DFT results

transition-state theory on rev-vdW-DF2//r²SCAN+rVV10 run on α-quartz SiO2(0001) with 9.7 × 10¹⁴ F atoms/cm², etch step (*O)SiF3 + HF(g) + NH3(g) → *OH + NH3(g) + SiF4(g) (HF breaking the last Si-O back bond, with NH3 as the proton's relay; once the site has reacted with 1 HF), cell area 1.44 nm² (remark: r2SCAN+rVV10 missed its lab check on barriers; a barrierless path may exist; the products lie above the transition state) finished: log10 of the first-order rate constant in s⁻¹ for crossing the barrier, starting from an intermediate, at 25 °C = 1.4, log10 of the first-order rate constant in s⁻¹ for crossing the barrier, starting from an intermediate, at 250 °C = 6.1, log10 of the first-order rate constant in s⁻¹ for crossing the barrier, starting from an intermediate, at 600 °C = 8.7
r²SCAN run on HfO2 [Pca21], C on O's site, on the O site with 4 Hf neighbours at a mean 2.18 Å, net spin 0 μB at charge +2 and 1 μB at charge +1, in a metastable form at charge +1 (remark: it has rearranged away from the named sites; such values missed their lab check) finished: E(q = +2, Req of q = +1) − E(q = +2, Req of q = +2) = 1.11 eV, Huang–Rhys factor on the q = +2 potential energy surface, starting from the q = +1 structure = 37, effective harmonic phonon energy of the q = +2 potential energy curve in the +2/+1 configuration coordinate diagram = 24 meV, E(q = +1, Req of q = +2) − E(q = +1, Req of q = +1) = 1.01 eV, Huang–Rhys factor on the q = +1 potential energy surface, starting from the q = +2 structure = 33, effective harmonic phonon energy of the q = +1 potential energy curve in the +2/+1 configuration coordinate diagram = 25 meV
HSE06 on r²SCAN geometries run on amorphous In-Ga-Zn oxide (In:Ga:Zn = 1:4:1), In atom (bonded to 6 O; 3.97 Å from the defect) at an O vacancy (charge 0; the missing O was bonded to 3 Ga; nearest metals Ga at 1.2 Å, Ga at 1.7 Å, Ga at 3.0 Å, Zn at 3.1 Å and Ga at 3.5 Å) (remark: such values missed their lab check, which had only other elements; a learned potential made the glass) finished: nuclear quadrupole interaction constant C_Q(¹¹⁵In) = -171 MHz
ωB97X-D3(BJ) run on gas-phase abstraction by NH2 from Ni(tmeda)Cl2, giving Ni(CH3N(CH3)CH2CHN(CH3)CH3)Cl2 and NH3, tmeda: tetramethylethylenediamine finished: N–H internuclear separation for the new bond in the second-listed product = 1.01 Å, Mayer bond order of the new N-H bond in the second product = 1.00, net charge on N in the second product from Hirshfeld population analysis = -0.33 e
HSE06 on r²SCAN geometries run on Ga2O3 in the amorphous phase, Ga atom (bonded to 4 O; 3.45 Å from the defect) at interstitial H (charge +1; as a hydroxyl; nearest metals Ga at 2.4 Å, Ga at 2.4 Å, Ga at 2.5 Å, Ga at 2.5 Å and Ga at 2.6 Å) (remark: such values missed their lab check; a learned potential made the glass; the sign means little, as η is near 1) finished: ⁷¹Ga quadrupolar coupling constant C_Q = 19.2 MHz
rev-vdW-DF2 run on a bilayer of GaSe-type Ga2SSe (Se-Ga-Ga-S from the bottom) on GaSe-type Ga2SSe (S-Ga-Ga-Se from the bottom) in AbbA CbbC stacking, sites lettered from the bottom, anions in capitals (remark: not checked against measurements) finished: ω_shear (rigid layers) = 13.7 cm⁻¹, rigid-layer LBM frequency = 25.9 cm⁻¹
HSE run on rock-salt PbSe [Fm-3m], Bi on Se's site, with the pure elements as reservoirs (remark: not checked against measurements) finished: ΔHf (EF = E_VBM + Eg/2) = 2.08 eV, favoured charge state with the Fermi energy at the middle of the band gap = -1 e, defect formation energy of the 0 charge state for EF at the valence band edge = 2.29 eV, defect formation energy of the -1 charge state for EF at the valence band edge = 2.44 eV
HSE06 ΔSCF on r²SCAN+rVV10 geometries run on amorphous Si3N4 with 4.3 F and 4.3 NH per nm², surface N atom (bonded to H and 3 Si; donating an H bond to O; 1.3 Å below the adsorbate-free surface's top heavy atom) beside reacted acetic acid (split into C2H3O2 (on Si) and H (on N)), coverage 0.86 per nm² (remark: its lab check passed, but had no case like this; one small patch, and a learned potential made the glass; the surface is metastable, as it has a lower form; other products may be lower) finished: N 1s binding energy (referenced to the vacuum level of the adsorbate-free surface, calibrated to one measured line) = 404.54 eV, N 1s chemical shift referenced to the substrate's own N 1s line = 1.63 eV
r²SCAN run on amorphous In-Ga-Zn-O (In:Ga:Zn = 2:1:2), O atom (bonded to 3 In and 1 Ga; 3.29 Å from the defect) at an O vacancy (charge +2; the missing O was bonded to 2 In and 1 Zn; nearest metals In at 1.7 Å, In at 2.4 Å, Zn at 2.8 Å, Ga at 3.1 Å and Zn at 3.5 Å) (remark: such values missed their lab check; a learned potential made the glass) finished: ¹⁷O quadrupole coupling C_Q (eQV_zz/h) = 0.99 MHz, quadrupolar asymmetry = 0.88
r²SCAN ΔSCF run on h-BN [P63/mmc], Mg on B's site next to a vacancy of B, at the measured lattice, charge -2, atom: B with 4 N at 1.54 to 1.63 Å, 1.6 Å from the defect (remark: such values missed their lab check, which had only other elements) finished: EB(B 1s) − EB(B 1s, perfect crystal) = -1.61 eV, initial-state contribution to the B 1s core-level shift relative to the perfect crystal = -1.55 eV, ΔEB(B 1s) due to final-state effects (vs. the pristine host) = -0.06 eV
optB88-vdW//rev-vdW-DF2 run on reaction Ru(C2H5)Cp(CO)2* → Ru(cyclo[CCHCHCHCH])(C2H5)(CO)2* + H* on Ru(0001) precovered with 7.5 CO per nm², supercell area of 1.59 nm² (remark: the same calculation in rev-vdW-DF2 missed its lab check on clean surfaces' barriers) finished: barrier height from the adsorbed reactant to the transition state = 0.67 eV, TS energy vs. gas-phase reactant = -1.62 eV, transition-state energy relative to that on the clean surface, both referenced to the gas phase = 0.72 eV
PBEsol on HSE06 geometries run on wurtzite GaN [P63mc], Mn on Ga's site next to interstitial N, charge +1, spin 2, about Cs symmetry, nucleus: Mn with 5 N at 1.83 to 2.03 Å, part of the defect and with the most spin (remark: transition-metal guests' couplings missed their lab check; a state with opposed spins is lower; not HSE06's ground state; the orbital term is left out, and may be large) finished: isotropic part of the manganese-55 hyperfine interaction = -63.1 MHz, axial hyperfine constant b(⁵⁵Mn) (A∥ = A_iso + 2b) = -19.8 MHz